According to r2SCAN+rVV10, tricarbonyl(trimethylenemethane)ruthenium adsorbed on a full inhibitor layer of isopropanol (bound by iPrOH → C3H7O* + ½ H2; 5.0 per nm²), less one molecule per cell, on bare TiN(100) surface (supercell area of 1.78 nm²) (remark: its electronic state is in doubt) has a minimum O(molecule)–H(inhibitor) distance of 2.53 Å, a Δz of the precursor's Ru from the undisturbed layer's top heavy atom, positive above it of 1.9 Å and a Bader net charge of the adsorbate of -0.02 e.
According to r2SCAN+rVV10, tricarbonyl(trimethylenemethane)ruthenium adsorbed on a full inhibitor layer of (dimethylamino)dimethyl(octyl)silane (bound by SiMe2(nOct)(NMe2) → SiC12H28N* + ½ H2; 1.9 per nm²) on bare (0001) face of ruthenium (supercell area of 1.57 nm²) (remark: it binds more strongly between the inhibitors) has a minimum O(molecule)–H(inhibitor) distance of 2.47 Å, a Δz of the precursor's Ru from the undisturbed layer's top heavy atom, positive above it of -5.1 Å and a Bader net charge of the adsorbate of -0.10 e.